Relaxed structures from a DFT study of a Ga vacancy near the interface of pseudomorphic Al0.25Ga0.75N on GaN(0001)

They can include metastable forms and reference structures, such as a clean host or a free molecule. Learned potentials proposed many of the starting structures, and made any amorphous part.

A periodic cell (Al40Ga279N320, charge +2, net moment 1 μB), relaxed in HSE06:
639
Lattice="12.7344 11.0283 0 -12.7344 11.0283 0 0 0 25.7721" pbc="T T T"
N 0.004 1.844 0.716
N -4.775 4.597 0.714
N -1.586 4.598 0.714
N 1.595 4.598 0.712
N 4.785 4.6 0.7
N -6.365 7.356 0.667
N -3.18 7.358 0.71
N 0.005 7.355 0.667
N 3.192 7.356 0.71
N 6.373 7.355 0.665
N -11.137 10.113 0.716
N -7.958 10.114 0.709
N -4.771 10.114 0.707
N -1.591 10.112 0.708
N 1.599 10.11 0.714
N 4.779 10.109 0.714
N 7.963 10.11 0.715
N 11.143 10.112 0.719
N -9.546 12.872 0.665
N -6.363 12.878 0.7
N -3.181 12.874 0.657
N 0.003 12.871 0.711
N 3.187 12.868 0.672
N 6.37 12.871 0.72
N 9.553 12.87 0.675
N -4.774 15.629 0.704
N -1.59 15.626 0.706
N 1.592 15.625 0.714
N 4.779 15.625 0.715
N -3.183 18.386 0.712
N 0.002 18.383 0.671
N 3.186 18.387 0.715
Ga -3.181 3.675 1.34
Ga 3.191 3.675 1.333
Ga -4.778 6.44 1.336
Ga -1.584 6.44 1.336
Ga 1.592 6.44 1.337
Ga 4.786 6.438 1.337
Ga -6.364 9.189 1.333
Ga -3.182 9.195 1.345
Ga 0.002 9.188 1.335
Ga 6.371 9.186 1.343
Ga -11.133 11.954 1.338
Ga -7.958 11.955 1.331
Ga -4.768 11.956 1.327
Ga -1.596 11.954 1.331
Ga 1.598 11.953 1.338
Ga 4.773 11.952 1.342
Ga 7.967 11.953 1.343
Ga 11.141 11.954 1.342
Ga -6.363 14.709 1.346
Ga -3.182 14.703 1.333
Ga 0.001 14.707 1.347
Ga 3.186 14.702 1.34
Ga -4.777 17.467 1.34
Ga -1.585 17.466 1.337
Ga 1.59 17.467 1.339
Ga 4.783 17.468 1.338
Ga 0.004 20.216 1.34
Ga 0.004 3.68 1.351
Ga -9.547 9.195 1.35
Ga 3.188 9.192 1.352
Ga 9.553 9.193 1.355
Ga 6.369 14.709 1.353
N -3.184 3.674 3.296
N 0 3.677 3.302
N 3.186 3.676 3.291
N -4.778 6.435 3.292
N -1.59 6.435 3.292
N 1.592 6.436 3.294
N 4.78 6.436 3.296
N -9.552 9.191 3.302
N -6.368 9.189 3.29
N -3.184 9.191 3.297
N 0 9.19 3.292
N 3.186 9.19 3.306
N 6.368 9.187 3.3
N 9.549 9.19 3.309
N -11.141 11.949 3.295
N -7.96 11.95 3.288
N 1.593 11.949 3.294
N 4.773 11.947 3.299
N 7.96 11.947 3.3
N 11.141 11.949 3.298
N -4.774 11.95 3.285
N -1.595 11.95 3.289
N -6.367 14.708 3.3
N -3.186 14.705 3.291
N -0.001 14.706 3.299
N 3.183 14.703 3.296
N 6.366 14.705 3.305
N -4.778 17.464 3.298
N -1.592 17.464 3.295
N 1.589 17.463 3.295
N 4.776 17.463 3.294
N -0.001 20.217 3.296
Ga 0 1.837 3.931
Ga -4.775 4.598 3.93
Ga -1.593 4.597 3.929
Ga 1.593 4.596 3.926
Ga 4.775 4.597 3.931
Ga -6.368 7.353 3.931
Ga -3.185 7.353 3.927
Ga -0.001 7.354 3.93
Ga 3.185 7.351 3.933
Ga 6.367 7.352 3.941
Ga -11.144 10.11 3.931
Ga -7.958 10.11 3.926
Ga -4.777 10.111 3.924
Ga -1.593 10.111 3.925
Ga 1.589 10.111 3.928
Ga 4.777 10.11 3.936
Ga 7.957 10.109 3.938
Ga 11.144 10.11 3.933
Ga -9.55 12.866 3.929
Ga -6.367 12.865 3.923
Ga -3.185 12.867 3.928
Ga -0.002 12.867 3.927
Ga 3.182 12.868 3.934
Ga 6.367 12.867 3.932
Ga 9.551 12.867 3.936
Ga -4.774 15.625 3.932
Ga -1.593 15.624 3.928
Ga 1.591 15.625 3.931
Ga 4.773 15.626 3.931
Ga -3.184 18.379 3.936
Ga -0.001 18.381 3.935
Ga 3.182 18.38 3.931
N -0.005 1.834 5.889
N -4.779 4.594 5.888
N -1.596 4.593 5.887
N 1.587 4.592 5.884
N 4.771 4.597 5.893
N 3.183 7.348 5.895
N -6.372 7.35 5.887
N -3.188 7.35 5.884
N -0.004 7.351 5.886
N 6.364 7.351 5.904
N -11.149 10.105 5.89
N -7.964 10.106 5.884
N -4.78 10.107 5.881
N -1.595 10.108 5.883
N 1.588 10.109 5.886
N 4.777 10.106 5.899
N 7.952 10.105 5.901
N 11.139 10.106 5.892
N -9.555 12.862 5.885
N -6.371 12.862 5.881
N -3.187 12.865 5.884
N -0.004 12.866 5.886
N 3.18 12.866 5.89
N 6.364 12.865 5.891
N 9.548 12.864 5.893
N -4.778 15.625 5.894
N -1.595 15.622 5.886
N 1.587 15.623 5.889
N 4.771 15.623 5.889
N -3.19 18.376 5.899
N -0.005 18.379 5.892
N 3.178 18.378 5.889
Ga -3.188 3.676 6.521
Ga -0.006 3.672 6.519
Ga 3.176 3.67 6.514
Ga -4.78 6.433 6.519
Ga -1.598 6.432 6.517
Ga 1.584 6.428 6.515
Ga 4.774 6.431 6.531
Ga -9.555 9.187 6.521
Ga -6.371 9.188 6.518
Ga -3.188 9.189 6.516
Ga -0.006 9.19 6.517
Ga 3.176 9.191 6.517
Ga 6.364 9.186 6.537
Ga 9.55 9.188 6.524
Ga -11.148 11.942 6.52
Ga -7.963 11.942 6.516
Ga -4.779 11.943 6.515
Ga -1.595 11.945 6.517
Ga 1.586 11.947 6.519
Ga 7.955 11.948 6.523
Ga 11.139 11.943 6.525
Ga 4.772 11.95 6.52
Ga -6.37 14.697 6.513
Ga -3.183 14.7 6.518
Ga -0.004 14.703 6.523
Ga 3.178 14.706 6.522
Ga 6.363 14.706 6.521
Ga -4.78 17.459 6.534
Ga -1.593 17.457 6.523
Ga 1.587 17.46 6.525
Ga 4.77 17.461 6.522
Ga -0.004 20.215 6.527
N -3.191 3.673 8.479
N -0.009 3.669 8.48
N 3.171 3.666 8.472
N -4.784 6.43 8.477
N -1.601 6.429 8.475
N 1.58 6.426 8.474
N 4.774 6.431 8.51
N -9.56 9.184 8.482
N -6.375 9.186 8.475
N -3.19 9.186 8.476
N -0.007 9.187 8.475
N 3.173 9.19 8.479
N 6.363 9.179 8.518
N 9.547 9.185 8.487
N -11.153 11.938 8.478
N -7.968 11.939 8.473
N -4.781 11.94 8.471
N -1.596 11.942 8.474
N 1.585 11.946 8.478
N 4.769 11.949 8.48
N 7.952 11.945 8.484
N 11.135 11.939 8.486
N -6.374 14.692 8.473
N -3.184 14.698 8.476
N -0.008 14.703 8.485
N 3.175 14.704 8.481
N 6.36 14.703 8.483
N -4.787 17.459 8.511
N -1.598 17.455 8.482
N 1.58 17.459 8.485
N 4.766 17.459 8.48
N -0.011 20.21 8.489
Ga -0.007 1.83 9.112
Ga -4.782 4.595 9.111
Ga -1.601 4.593 9.109
Ga 1.582 4.587 9.106
Ga 4.764 4.571 9.093
Ga -6.376 7.349 9.109
Ga -3.193 7.348 9.109
Ga -0.013 7.349 9.104
Ga 6.362 7.344 9.142
Ga 3.16 7.352 9.095
Ga -11.152 10.101 9.115
Ga -7.966 10.101 9.11
Ga -4.784 10.103 9.109
Ga -1.6 10.105 9.108
Ga 1.577 10.111 9.108
Ga 4.758 10.117 9.1
Ga 7.967 10.114 9.11
Ga 11.138 10.104 9.125
Ga -6.374 12.849 9.105
Ga -9.56 12.853 9.104
Ga -3.189 12.856 9.105
Ga -0.009 12.863 9.111
Ga 3.173 12.869 9.108
Ga 6.36 12.867 9.112
Ga 9.547 12.867 9.111
Ga -4.778 15.6 9.098
Ga -1.599 15.621 9.121
Ga 1.584 15.622 9.117
Ga 4.766 15.623 9.113
Ga -3.178 18.377 9.11
Ga -0.01 18.373 9.124
Ga 3.174 18.374 9.116
N -0.012 1.825 11.074
N -4.782 4.593 11.072
N -1.602 4.593 11.07
N 1.582 4.587 11.069
N 4.755 4.562 11.053
N -6.38 7.345 11.065
N -3.195 7.344 11.068
N -0.016 7.349 11.062
N 3.149 7.352 11.06
N -11.161 10.096 11.076
N -7.969 10.097 11.069
N -4.788 10.1 11.067
N -1.598 10.102 11.066
N 1.579 10.109 11.071
N 4.754 10.122 11.067
N 7.971 10.117 11.081
N 11.127 10.097 11.094
N -9.565 12.846 11.061
N -6.378 12.845 11.061
N -3.191 12.85 11.059
N -0.01 12.861 11.071
N 3.171 12.868 11.068
N 6.36 12.861 11.076
N 9.548 12.867 11.07
N -4.778 15.587 11.055
N -1.606 15.627 11.085
N 1.581 15.622 11.078
N 4.762 15.621 11.074
N -3.179 18.375 11.074
N -0.021 18.369 11.089
N 3.167 18.369 11.077
N 6.357 7.341 11.217
Ga 4.688 6.377 11.637
Ga 6.359 9.265 11.65
Ga 3.159 3.643 11.697
Ga -3.192 3.677 11.705
Ga -0.015 3.665 11.692
Ga -4.79 6.433 11.705
Ga -1.606 6.431 11.703
Ga 1.557 6.422 11.698
Ga -9.562 9.18 11.698
Ga -6.377 9.18 11.706
Ga -3.194 9.185 11.693
Ga -0.013 9.184 11.703
Ga 3.163 9.192 11.688
Ga 9.548 9.171 11.728
Ga -11.154 11.932 11.706
Ga -7.97 11.931 11.703
Ga -4.782 11.935 11.705
Ga -1.601 11.938 11.705
Ga 1.58 11.949 11.705
Ga 11.132 11.941 11.712
Ga 4.757 11.966 11.705
Ga 7.961 11.965 11.707
Ga -6.376 14.676 11.687
Ga -3.182 14.673 11.714
Ga -0.011 14.7 11.702
Ga 3.171 14.706 11.709
Ga 6.358 14.709 11.695
Ga -4.71 17.393 11.665
Ga -1.602 17.455 11.746
Ga 1.575 17.457 11.721
Ga 4.765 17.46 11.709
Ga -0.01 20.205 11.722
N -0.013 3.665 13.645
N 4.762 6.422 13.646
Al 6.352 7.33 13.615
N -9.569 9.179 13.648
N -3.19 9.184 13.643
N 3.18 9.182 13.647
N -6.39 14.684 13.622
N 6.357 14.703 13.647
N -3.192 3.64 13.669
N 3.165 3.623 13.662
N -4.817 6.447 13.669
N -1.571 6.446 13.666
N 1.55 6.441 13.667
N -6.378 9.147 13.667
N -0.002 9.149 13.666
N 9.524 9.145 13.706
N 6.362 9.169 13.664
N -11.13 11.948 13.669
N -8.004 11.947 13.662
N 11.097 11.947 13.678
N -4.756 11.954 13.665
N -1.624 11.952 13.663
N 1.616 11.959 13.67
N 4.739 11.959 13.675
N 7.982 11.964 13.675
N -3.188 14.651 13.658
N -0.015 14.702 13.652
N 3.171 14.668 13.673
N -4.814 17.43 13.656
N -1.633 17.485 13.738
N 1.525 17.475 13.687
N 4.786 17.475 13.672
N -0.022 20.17 13.687
Ga 4.768 4.555 14.249
Ga -0.01 1.828 14.283
Ga -4.785 4.596 14.284
Ga -1.599 4.593 14.281
Ga 1.576 4.579 14.274
Al -6.381 7.347 14.271
Al -0.015 7.349 14.261
Ga 3.16 7.349 14.257
Ga -3.196 7.351 14.282
Ga -11.156 10.093 14.29
Ga -7.973 10.093 14.284
Ga -4.784 10.099 14.283
Ga -1.602 10.101 14.283
Ga 1.579 10.108 14.281
Ga 4.759 10.108 14.268
Ga 7.962 10.12 14.277
Ga 11.13 10.094 14.3
Al -9.564 12.841 14.26
Ga -6.38 12.848 14.285
Al -3.19 12.85 14.273
Ga -0.013 12.862 14.284
Al 3.17 12.868 14.267
Ga 6.359 12.876 14.281
Al 9.549 12.871 14.269
Ga -4.796 15.566 14.349
Ga -1.614 15.603 14.299
Ga 1.573 15.617 14.291
Ga 4.764 15.623 14.286
Al -0.042 18.37 14.301
Ga 3.16 18.374 14.289
Ga -3.283 18.34 14.377
N -0.005 1.866 16.242
N 4.793 4.54 16.212
N -4.809 4.578 16.242
N -1.559 4.582 16.24
N 1.561 4.57 16.238
N -6.38 7.344 16.167
N -3.189 7.382 16.24
N -0.003 7.351 16.16
N 3.196 7.38 16.227
N -11.133 10.074 16.249
N -8.007 10.066 16.24
N -4.75 10.077 16.239
N -1.613 10.072 16.239
N 1.639 10.08 16.241
N 4.768 10.067 16.237
N 8.005 10.135 16.241
N -9.566 12.835 16.158
N -3.163 12.816 16.161
N -6.402 12.853 16.238
N 0.003 12.889 16.242
N 3.179 12.863 16.165
N 6.362 12.908 16.244
N 9.562 12.881 16.167
N -4.815 15.433 16.204
N 1.549 15.6 16.248
N 4.796 15.605 16.243
N -0.076 18.367 16.199
N 3.153 18.404 16.246
N 11.092 10.078 16.259
N -1.571 15.59 16.253
N -3.387 18.378 16.507
Ga 3.149 3.603 16.84
Ga -3.181 3.689 16.85
Al -0.009 3.67 16.842
Ga -4.791 6.441 16.846
Ga -1.597 6.439 16.846
Ga 1.532 6.421 16.845
Al -9.564 9.176 16.847
Ga -6.373 9.175 16.844
Al -3.186 9.187 16.839
Ga 0.001 9.18 16.846
Ga -11.15 11.93 16.85
Ga -7.976 11.918 16.845
Ga -4.77 11.944 16.828
Ga -1.596 11.933 16.845
Ga 1.594 11.947 16.848
Al -6.333 14.672 16.81
Ga -3.218 14.674 16.808
Al -0.007 14.69 16.847
Al 6.36 14.722 16.845
Ga 4.767 17.467 16.847
Ga 4.501 6.229 16.941
Al 3.186 9.188 16.854
Al 9.54 9.248 16.914
Ga 4.754 11.994 16.853
Ga 7.984 12.028 16.858
Ga 11.138 11.957 16.856
Ga 3.174 14.705 16.85
Ga -1.625 17.404 16.918
Ga 1.555 17.458 16.854
Ga -0.014 20.198 16.869
Ga 6.413 9.478 16.963
N 8.079 7.066 17.145
N -4.671 17.693 18.517
N 0.011 3.688 18.732
N -9.548 9.193 18.738
N -3.178 9.192 18.731
N 3.197 9.195 18.735
N -6.359 14.72 18.71
N 0.01 14.702 18.739
N 6.37 14.712 18.736
N 3.197 3.647 18.793
N -3.178 3.652 18.804
N -4.804 6.457 18.802
N -1.55 6.458 18.801
N 1.58 6.459 18.796
N 4.844 6.464 18.772
N -6.365 9.156 18.801
N 0.01 9.153 18.801
N 6.377 9.205 18.816
N 9.58 9.257 18.779
N -11.105 11.973 18.804
N -7.988 11.97 18.803
N -4.737 11.97 18.791
N -1.613 11.962 18.803
N 1.633 11.965 18.803
N 4.747 11.974 18.802
N 7.998 11.989 18.808
N 11.122 11.991 18.809
N -3.154 14.667 18.781
N 3.188 14.67 18.805
N -1.522 17.479 18.846
N 1.569 17.482 18.809
N 4.811 17.484 18.803
N 0.007 20.19 18.821
Al 6.407 7.394 19.333
Ga -4.743 15.621 19.271
Ga 0.014 1.863 19.417
Ga -4.779 4.603 19.414
Ga -1.578 4.602 19.414
Ga 1.593 4.594 19.414
Ga 4.806 4.563 19.421
Al -6.364 7.358 19.408
Ga -3.181 7.366 19.409
Al 0.004 7.358 19.411
Ga 3.179 7.385 19.43
Ga -11.122 10.112 19.42
Ga -7.96 10.107 19.411
Ga -4.765 10.109 19.402
Ga -1.596 10.105 19.41
Ga 1.594 10.113 19.415
Ga 4.744 10.136 19.443
Ga 11.177 10.149 19.441
Al -9.543 12.865 19.41
Ga -6.354 12.872 19.396
Al -3.175 12.864 19.395
Ga 0.004 12.872 19.412
Al 3.181 12.877 19.415
Ga 6.369 12.896 19.423
Al 9.565 12.891 19.421
Ga -1.568 15.608 19.422
Ga 1.59 15.622 19.416
Ga 4.783 15.629 19.414
Al 0.033 18.389 19.43
Ga 3.192 18.392 19.415
Ga -3.08 18.457 19.428
Ga 8.007 10.155 19.463
N 6.401 7.358 21.218
N -6.361 7.358 21.297
N 0.014 7.357 21.296
N -9.542 12.879 21.295
N -3.178 12.877 21.285
N 3.191 12.869 21.3
N 9.559 12.876 21.305
N -4.795 15.653 21.261
N 0.014 18.392 21.312
N 0.01 1.887 21.37
N -4.802 4.582 21.369
N -1.55 4.584 21.367
N 1.571 4.585 21.363
N 4.817 4.591 21.353
N -3.176 7.394 21.365
N 3.204 7.396 21.363
N -11.1 10.102 21.373
N -7.983 10.1 21.366
N -4.736 10.097 21.36
N -1.616 10.095 21.365
N 1.634 10.093 21.366
N 4.752 10.096 21.376
N 8.002 10.107 21.389
N 11.127 10.108 21.386
N -6.356 12.919 21.35
N 0.008 12.907 21.367
N 6.372 12.91 21.372
N -1.548 15.611 21.37
N 1.567 15.61 21.371
N 4.813 15.61 21.369
N -3.168 18.436 21.358
N 3.191 18.425 21.37
Al -6.342 14.723 21.936
Ga -3.183 14.711 21.941
Ga -3.177 3.68 21.98
Al 0.008 3.686 21.978
Ga 3.192 3.674 21.975
Ga -4.777 6.446 21.974
Ga -1.577 6.445 21.975
Ga 1.593 6.442 21.978
Ga 4.811 6.449 21.955
Al -9.54 9.198 21.978
Ga -6.36 9.188 21.971
Al -3.179 9.196 21.971
Ga 0.004 9.187 21.975
Al 3.188 9.198 21.985
Ga 6.38 9.183 21.969
Al 9.569 9.208 21.99
Ga -11.124 11.961 21.979
Ga -7.954 11.962 21.968
Ga -4.76 11.958 21.963
Ga -1.596 11.959 21.969
Ga 1.605 11.956 21.978
Ga 4.774 11.965 21.988
Ga 7.974 11.975 21.994
Ga 11.147 11.97 21.989
Al 0.01 14.706 21.979
Ga 3.19 14.702 21.979
Al 6.372 14.716 21.98
Ga -4.763 17.477 21.956
Ga -1.565 17.469 21.978
Ga 1.598 17.47 21.983
Ga 4.79 17.473 21.976
Ga 0.017 20.22 21.989
N -6.35 14.72 23.832
N -3.177 3.643 23.932
N 3.196 3.647 23.924
N 0.009 3.684 23.868
N -4.804 6.458 23.928
N -1.55 6.459 23.927
N 1.569 6.46 23.927
N 4.827 6.464 23.906
N -9.544 9.197 23.868
N -6.361 9.156 23.925
N -3.179 9.196 23.862
N 0.006 9.156 23.927
N 3.191 9.194 23.868
N 6.375 9.15 23.918
N 9.559 9.197 23.873
N -11.1 11.976 23.93
N -7.984 11.978 23.921
N -4.736 11.974 23.917
N -1.622 11.974 23.922
N 1.632 11.97 23.93
N 4.748 11.97 23.935
N 7.999 11.975 23.94
N 11.115 11.977 23.938
N -3.186 14.677 23.901
N 0.005 14.709 23.868
N 3.189 14.668 23.931
N 6.372 14.709 23.87
N -4.802 17.49 23.905
N -1.553 17.488 23.928
N 1.564 17.486 23.934
N 4.815 17.486 23.93
N 0.008 20.186 23.939
Ga 0.009 1.852 24.539
Ga -4.775 4.6 24.536
Ga -1.581 4.6 24.535
Ga 1.596 4.599 24.535
Ga 4.796 4.6 24.519
Al -6.362 7.358 24.541
Ga -3.179 7.364 24.532
Al 0.006 7.358 24.542
Ga 3.195 7.361 24.532
Al 6.378 7.357 24.541
Ga -11.128 10.114 24.538
Ga -7.955 10.115 24.53
Ga -4.766 10.113 24.527
Ga -1.593 10.113 24.529
Ga 1.6 10.111 24.537
Ga 4.778 10.11 24.537
Ga 7.97 10.112 24.538
Ga 11.148 10.115 24.543
Al -9.541 12.874 24.54
Ga -6.358 12.884 24.518
Al -3.181 12.876 24.529
Ga 0.004 12.875 24.532
Al 3.187 12.871 24.547
Ga 6.371 12.88 24.544
Ga -4.772 15.63 24.525
Ga -1.586 15.624 24.526
Ga 1.592 15.625 24.537
Ga 4.784 15.627 24.537
Ga -3.176 18.391 24.535
Al 0.007 18.386 24.547
Ga 3.191 18.392 24.536
Al 9.558 12.875 24.552
